Calculated properties

Crystal  Symmetry  Case  Functional  Result
rhombohedral Ta2CrFe3  R-3m  manganese incorporated on the chromium sublattice (MnCr), 1 in 4  DFT-PBEsol  electronic DOS in a window of about ±0.4 eV centered on the Fermi energy 1.306 states/eV per atom; near-EF spin polarization -8.47 %; net spin magnetic moment per cell 4.017 μB; highest spin magnetic moment among all atomic sites 0.468 μB
T2-Ta5B2Si  I4/mcm  neutral Ta vacancy (4-fold site), 32-atom cell  HISS  electronic DOS in a window of about ±0.4 eV centered on the Fermi energy 0.210 states/eV per atom
tetragonal RhSn2  I4/mcm  scandium incorporated on the tin sublattice (ScSn), 1 in 16  DFT-HSE06  electronic DOS in a window of about ±0.4 eV centered on the Fermi energy 0.297 states/eV per atom
orthorhombic HfZrTiIn  Pmmm  -  DFT-PBEsol  electronic DOS in a window of about ±0.4 eV centered on the Fermi energy 1.038 states/eV per atom; energy relative to the composition-weighted average of HfTi2In and HfZr2In in their P4/mmm forms 8.996 meV per atom
TiAl2  I4/mmm  -  rSCAN  electronic DOS in a window of about ±0.4 eV centered on the Fermi energy 0.576 states/eV per atom
tetragonal MnIr3Al2  P4/mmm  neutral manganese vacancy (VMn), 24-atom cell  optB86b-vdW+SOC  electronic DOS in a window of about ±0.4 eV centered on the Fermi energy 0.462 states/eV per atom; net spin magnetic moment per cell 3.293 μB; highest spin magnetic moment among all atomic sites 3.269 μB; maximum on-site orbital magnetic moment (absolute value) 0.088 μB
tetragonal Fe4Pt3Pd  P4/mmm  -  DFT-r2SCAN  electronic DOS in a window of about ±0.4 eV centered on the Fermi energy 0.620 states/eV per atom; near-EF spin polarization -57.42 %; highest spin magnetic moment among all atomic sites 3.282 μB
CaBi  P4/mmm  neutral Bi interstitial, 32-atom cell  DFT-HSE06  electronic DOS in a window of about ±0.4 eV centered on the Fermi energy 0.255 states/eV per atom
Mg5Y6Bi  Immm  -  DFT (LDA)  electronic DOS in a window of about ±0.4 eV centered on the Fermi energy 0.880 states/eV per atom
rhombohedral Ni2AuSn4  R-3m  cadmium incorporated on the gold sublattice (CdAu), 1 in 4  DFT-PBEsol  electronic DOS in a window of about ±0.4 eV centered on the Fermi energy 0.389 states/eV per atom
cubic PdAl2  Fm-3m  -  WC  electronic DOS in a window of about ±0.4 eV centered on the Fermi energy 0.386 states/eV per atom
AuCuNi3Sn2  P1  -  HISS  electronic DOS in a window of about ±0.4 eV centered on the Fermi energy 0.387 states/eV per atom
tetragonal MgNi9Sb2  P4/mmm  -  DFT-r2SCAN  electronic DOS in a window of about ±0.4 eV centered on the Fermi energy 0.584 states/eV per atom; near-EF spin polarization -18.70 %; highest spin magnetic moment among all atomic sites 0.533 μB
rhombohedral Al4Ti3C6  R-3m  -  DFT-r2SCAN  electronic DOS in a window of about ±0.4 eV centered on the Fermi energy 0.155 states/eV per atom
La2AgAl7  P4mm  neutral La vacancy (next to 16 Al), 40-atom cell  rev-vdW-DF2  electronic DOS in a window of about ±0.4 eV centered on the Fermi energy 0.351 states/eV per atom
hexagonal Co3AgCu3  P6_3mc  -  DFT-r2SCAN  electronic DOS in a window of about ±0.4 eV centered on the Fermi energy 0.496 states/eV per atom; near-EF spin polarization -46.11 %; highest spin magnetic moment among all atomic sites 2.045 μB